Simulation summary

hexagonal La2O3, N_{O}–H_{i} complex, 0 charge state, on the 6-fold coordinated O site (O–La = 2.73 Å) / r2SCAN (remark: such values missed their lab check, which had only other elements) / mean initial-state La 3d binding energy shift of 3 atoms at 2.6 Å from the defect centre, relative to the pristine crystal -0.05 eV / mean initial-state La 3d binding energy shift of 3 atoms at 3.0 Å from the defect centre, relative to the pristine crystal -0.06 eV
Mo(PF2)2(PF3)3* fragmentation step giving Mo(PF2)2(PF3)2* + PF3* on an Mo(110) slab / optB88-vdW//rev-vdW-DF2 (remark: the same calculation in rev-vdW-DF2 missed its lab check; a bond is so stretched that an adsorbate may be little more than its pieces; the barrier may be too low, as DFT didn't follow the whole path) / reaction barrier measured from the adsorbed reactant 0.23 eV
β-Si3N4, C_{Si}–O_{i} complex, charge -2, C1 symmetry, local vibrational mode: the highest of 2 found about its light atoms, shared by the defect's O and C / RPBE at r²SCAN's lattice (remark: further local modes may be missing) / wave number within the harmonic approximation 1595 cm^-1
CCC_ad → C2_ad + C_ad step on the Si-terminated IrSi(011) slab (bulk cell with b < a < c) / harmonic transition-state theory on optB88-vdW//rev-vdW-DF2 (remark: the same calculation in rev-vdW-DF2 missed its lab check on barriers) / log10 k_fwd (s⁻¹) at 200 °C -3.9 / log10 k_fwd (s⁻¹) at 300 °C -0.9 / log10 k_fwd (s⁻¹) at 400 °C 1.2 / log10 k_b (s⁻¹ per site, unit coverages) at 300 °C 6.5
SiCl3CH3(ads) → CH3(ads) + SiCl3(ads) on C54-phase TiSi2(111) with Si termination / harmonic transition-state theory on rev-vdW-DF2 (remark: this method missed its lab check on barriers) / log10 k_fwd (s⁻¹) at 200 °C -9.9 / log10 k_fwd (s⁻¹) at 300 °C -5.9 / log10 k_fwd (s⁻¹) at 400 °C -3.0 / log10 k_b (s⁻¹ per site, unit coverages) at 300 °C -7.4 / log10 of the reactive sticking probability at 300 °C -18.9
O at an interstitial site in amorphous In-Ga-Zn oxide (In:Ga:Zn = 2:3:1 at. ratio), relative to (1/2)O2 with E_F at the CB minimum, site whose relaxed q = 0 state is a peroxy group, bonds in Å: first O to Ga 1.89 and In 2.37, second O to Ga 1.94 and In 2.20 / HSE06 (relaxed in HSE06) (remark: a learned potential made the glass; not checked against measurements, and a related check on crystals missed; one site in one model) / E_f (q = 0) 1.02 eV / E_f (q = -1) 0.54 eV / E_f (q = -2) -0.76 eV
InAs (F-43m) at 6.25% O occupancy of the As site (1.1×10²¹ O atoms per cm³), neutral dopants in a periodic supercell, lattice constants fixed at the undoped r2SCAN+rVV10 values, without SOC / TASK on r²SCAN geometries (remark: not checked against measurements) / theoretical undoped band-gap energy E_g0 0.674 eV
the reaction CO* → C* + O* on Al-terminated γ-TiAl(110) / r²SCAN+rVV10//rev-vdW-DF2 (remark: the same calculation in rev-vdW-DF2 missed its lab check; the slab's lower magnetic state isn't used) / reaction barrier measured from the adsorbed reactant 0.38 eV / E_TS − E(gas-phase reactant) -1.32 eV
hydrogen interstitial in a-Ga2O3 / HSE06 (relaxed in HSE06) (remark: a learned potential made the glass; not checked against measurements; the RPA puts such levels lower in energy) / std. dev. over samples of the (+1/-1) CTL (lowest-energy site per charge state, hydride sites only at charge -1) 0.18 eV / sample-to-sample standard deviation of the ε(+1/-1) charge transition level, each charge state at its most stable site 0.15 eV
gaseous InCl2(NSi2H6), name: dichloro(disilylamido)indium / binary-encounter-Bethe (BEB) theory on Hartree-Fock orbitals with an ωB97M-V threshold (remark: not checked against measurements) / total cross section for ionization by electron impact at 70 eV 18.9 Å² / total cross section for ionization by electron impact at 100 eV 18.2 Å² / total cross section for ionization by electron impact at 200 eV 14.3 Å² / total cross section for ionization by electron impact at 500 eV 8.41 Å² / total cross section for ionization by electron impact at 1000 eV 5.11 Å²
ScNi2Si2 in I4/mmm / RPBE (remark: not checked against measurements) / (ρ₀λ)_a, constant mean free path 11.8 ×10⁻¹⁶ Ω m² / resistivity–mean free path product for transport along c, constant-λ approximation 6.69 ×10⁻¹⁶ Ω m² / orientation-averaged ρ₀λ figure of merit in the constant-mean-free-path approximation 9.40 ×10⁻¹⁶ Ω m²
cuprite (Cu2O), P_{O} defect / r²SCAN with HSE06 band edges (remark: a further charge may be stable; this method missed its lab check) / highest stable charge q 0.00 e / lowest stable defect charge state -1 e
amorphous Si4O5N2, one H2 molecule, at one cell's bottleneck, in a ring of 7 Si, 1 N and 6 O atoms, centred 1.79 Å from the nearest atom of the undisturbed glass, closest contact H to O 2.20 Å / r²SCAN on r²SCAN+rVV10 geometries (remark: not checked against measurements; a learned potential made the glass) / permeation energy barrier ΔE_perm (top of the easiest pathway through the glass, with the free gas as zero) 0.95 eV / diffusion energy barrier ΔE_diff (top of the easiest pathway through the glass, with the lowest-energy site as zero) 0.95 eV
a-Si2N2O, one He atom, at the bottleneck of one cell, ring of 5 Si, 4 N and 1 O atoms, centered 2.1 Å from the nearest atom of the unperturbed glass, shortest contact He–N 2.23 Å / r²SCAN+rVV10 (remark: not checked against measurements; a learned potential made the glass) / permeation energy barrier ΔE_perm (top of the easiest pathway through the glass, with the free gas as zero) 0.89 eV / diffusion energy barrier ΔE_diff (top of the easiest pathway through the glass, with the lowest-energy site as zero) 0.87 eV / ZPE correction to the activation energy of permeation 0.07 eV
gas-phase ion-pair formation e⁻ + SnH(vinyl) → SnH⁺ + C2H3⁻ + e⁻ / PBE0-D3(BJ)//ωB97X-D3(BJ) (remark: not checked against measurements) / thermochemical reaction threshold ΔE(0 K) 9.50 eV
CCO adsorbed on Ru(0001) / rev-vdW-DF2 (remark: this method missed its lab check) / E_f [CH4(g)/H2O(g)/H2(g) reference] 2.46 eV
wurtzite GaN alloyed with Zn and Ti at 4.17% and 4.17% of the cation sites, respectively, σ = 0, monodomain, single SQS configuration, Ga44Zn2Ti2N48 / r²SCAN+rVV10 (remark: not checked against measurements) / stress-form piezoelectric constant (e33) 0.81 C m⁻² / stress-form piezoelectric constant (e31) -0.42 C m⁻² / stress-form piezoelectric constant (e15) -0.28 C m⁻² / piezoelectric stress constant e31,f of a clamped thin film -0.64 C m⁻²
Ni2Si(101) in Pnma, outer planes as cut: Si/Ni/Ni/Ni at depths of 0.0/0.2/0.3/0.7 Å, axes: 5.0 × 3.7 × 7.0 Å / RPBE//rev-vdW-DF2 (remark: not checked against measurements) / surface energy per unit area (at mid-range chemical potentials) 1.67 J/m²
dissociation of adsorbed CH3NH into adsorbed CH3 and NH on the Al-terminated Al3Ti(110) surface / harmonic transition-state theory on optB88-vdW//rev-vdW-DF2 (remark: the same calculation in rev-vdW-DF2 missed its lab check on barriers) / log10 k_fwd (s⁻¹) at 200 °C -3.5 / log10 k_fwd (s⁻¹) at 300 °C -0.4 / log10 k_fwd (s⁻¹) at 400 °C 1.7 / log10 k_b (s⁻¹ per site, unit coverages) at 300 °C -7.0
gas-phase dissociative electron attachment e⁻ + PPhCl2 → PCl2⁻ + Ph / r²SCAN-D4//ωB97X-D3(BJ) (remark: not checked against measurements) / thermochemical reaction threshold ΔE(0 K) 1.69 eV
Nb in Im-3m, free-standing wire, 0.49 nm across and running along [111],, temperature 300 K, axial current flow, 3 atoms in the 1D unit cell / r2SCAN (remark: not checked against measurements; magnetic here, unlike the bulk, perhaps spuriously; functionals differ widely on its moments; another spin state competes) / ballistic electrical conductance for a chemical potential shift of -0.2 eV 2.89 G₀ / ballistic electrical conductance for a chemical potential shift of -0.1 eV 2.25 G₀ / ballistic electrical conductance for a chemical potential shift of +0.1 eV 4.03 G₀ / ballistic electrical conductance for a chemical potential shift of +0.2 eV 3.57 G₀
bare NiAl(110), N atom (in H7NSi3; bonded to 3 Si, and to Al of the surface) of reacted trisilylamine (split into H7NSi3 (on Al and Ni) and 2 × H (on Ni)), coverage 1.08 per nm² / PBEsol ΔSCF on r²SCAN+rVV10 geometries (remark: its lab check passed, but had no case like this; other products may be lower) / N 1s XPS peak position on a Fermi-referenced binding-energy scale calibrated with one measured line 397.90 eV
γ-InSe in R3m, interstitial O / DD-RSH-CAM / shortest O–In separation, defect charge 0 1.97 angstrom
P on S's site beside a vacancy of S across the layer in free-standing monolayer 2H-WS2 / r²SCAN+rVV10 / favored charge state with the Fermi energy at the gap centre -1 e
gas-phase dissociative ionization e⁻ + HfH(NMe2)3 → Hf(NMe2)3 + H⁺ + 2 e⁻ / PBE0-D3(BJ)//ωB97X-D3(BJ) (remark: not checked against measurements) / thermochemical reaction threshold ΔE(0 K) 17.05 eV
GaN in P63mc, basal 90° Shockley partial, Burgers vector 1/3⟨1-100⟩, line along ⟨11-20⟩, glide plane (0001), lowest core structure found, dipole array with cores 15 Å apart / r2SCAN (remark: not checked against measurements) / coefficient of ln(R/r_c) in the elastic energy per unit length 0.258 eV/Å / dislocation excess volume per unit length (average of Ga and N cores) 0.9 Å³/Å
gas-phase dissociative ionization e⁻ + InMe2(SH) → InMe2⁺ + SH + 2 e⁻ / PBE0-D3(BJ)//ωB97X-D3(BJ) (remark: not checked against measurements) / thermochemical reaction threshold ΔE(0 K) 9.17 eV
non-crystalline In-Ga oxide of metal composition In:Ga = 3:1, O atom (bonded to 4 In; 3.09 Å from the defect) at an O vacancy holding one H (charge +1; as H on metal; the missing O was bonded to 2 In and 2 Ga; nearest metals Ga at 2.0 Å, In at 2.1 Å, Ga at 2.3 Å, In at 2.7 Å and Ga at 3.3 Å) / r2SCAN (remark: such values missed their lab check; a learned potential made the glass; the sign means little, as η is near 1) / oxygen-17 quadrupolar coupling C_Q 1.42 MHz / electric-field-gradient (EFG) asymmetry η 0.95
polar Pca2₁ ZrO2 containing Sc on 6.25% of cation sites together with compensating O-site vacancies on 1.56% of O sites, uniform switching through the tetragonal structure, (111) film, ε_biax = -2%, one quasirandom Zr30Sc2O63 cell / HSE06 on r²SCAN+rVV10 geometries / theoretical bandgap (at the transition state) 5.26 eV
non-crystalline In-Ga oxide of metal composition In:Ga = 2:1, Ga atom (bonded to 5 O at 1.83 to 2.05 Å), defect-free, melt-quenched sample 1 / r2SCAN (remark: such values missed their lab check; a learned potential made the glass; the sign means little, as η is near 1) / gallium-71 quadrupolar coupling C_Q 13.1 MHz / electric-field-gradient (EFG) asymmetry η 0.90
Al-doped monoclinic Hf0.5Zr0.5O2 (P21/c) with Al on 6.25% of cation sites and charge-compensating vacancies on 1.56% of O sites, lattice-matched to the polar phase's (111) plane under +3% biaxial strain, own minimum-energy orientation, cation disorder from a single Hf15Zr15Al2O63 SQS / r²SCAN+rVV10 / crystallographic density 7.868 g/cm³ / effective polar phonon wavenumber 316 cm^-1
amorphous indium gallium zinc oxide with an atomic ratio of In:Ga:Zn = 10:1:1, O atom (bonded to 4 In; 2.73 Å from the defect) at interstitial H (charge -1; as H on metal; nearest metals In at 2.0 Å, In at 2.0 Å, In at 2.5 Å, In at 3.0 Å and Zn at 3.1 Å) / HSE06 on r²SCAN geometries (remark: such values missed their lab check; a learned potential made the glass; usually not the lowest form at this charge) / oxygen-17 quadrupolar coupling C_Q 2.95 MHz